Crystal, Symmetry, Case, Method, Result
polar orthorhombic ZrO2, -, "S replacing O (S_{O}), on the 4a site with 3 Zr + 1 O neighbours at a mean 2.23 Å", r2SCAN, sulfur Bader net charge at a total defect charge of +4 1.16 e; sulfur Bader net charge at a total defect charge of +2 -0.09 e; sulfur Bader net charge at a total defect charge of 0 -1.12 e
ordered In0.75Al0.25As, "P-43m, No. 215", "S replacing As (S_{As}), an ordered alloy", r2SCAN+rVV10, sulfur Bader net charge at a total defect charge of +1 -1.18 e
zinc-blende BP, -, S replacing P (S_{P}), r2SCAN, sulfur Bader net charge at a total defect charge of +1 -1.15 e
ζ-Nb2O5, -, "S replacing O (S_{O}), on the 8f site with 2 Nb neighbours at a mean 1.94 Å", r2SCAN, sulfur Bader net charge at a total defect charge of +6 2.60 e; sulfur Bader net charge at a total defect charge of +4 1.44 e; sulfur Bader net charge at a total defect charge of 0 -0.74 e